Computed values

Task: estimate the PET-OMat-S (machine-learned potential) result for TiNiSi2 (space group Pmn21).
Answer: formation energy -0.5 eV atom⁻¹